Calculated properties

With DFT (PBE), we obtain for Cs substituting for Sr in BaSr3F8 (Pm-3m) (1 in 6) a net spin moment of the cell of 1 μB and a largest spin moment on one atom of 0.076 μB.
With HSE06@PBE, we obtain for a 2D slab of CdI2-type MgI2 (1 ML) an ionization potential of 6.99 eV.
Calculations on tetragonal Mg2SnSiN4 (100) (I-4, tetragonal) (11.8 Å thin film) with TPSS yield an ionization potential of 5.18 eV.
With MACE-MPA-0 (machine-learned potential), we obtain for neutral V(Si) (next to 4 Ge, 1 Si and 5 W) in orthorhombic W3Ge2Si4 (Fmm2, orthorhombic) (vs. pure elements, 27 atoms/cell) a defect formation energy of 1.43 eV.
Calculations on neutral V(P) in orthorhombic Ga2AlPAs2 (Imm2, orthorhombic) (vs. pure elements, 30 atoms/cell) with DFT (PBE) yield a defect formation energy of 3.59 eV.
Calculations on Pb5S4Se (R-3m) with PET-OMat-S (machine-learned potential) yield an elastic constant C44 of 40.14 GPa, a Poisson's ratio (Hill average) of 0.273, a longitudinal speed of sound in a polycrystal of 3.316 km/s, a transverse speed of sound in a polycrystal of 1.852 km/s and an elastic Debye temperature of 203.1 K.
With DFT (PBE), we obtain for the (010) surface of B4N3P (Cm) (4.1 Å film) a surface energy of 1.42 J/m².
With DFT (LDA), we obtain for a neutral As vacancy in zinc-blende InAs (F-43m) (32-atom cell, As-rich) a defect formation energy of 2.68 eV.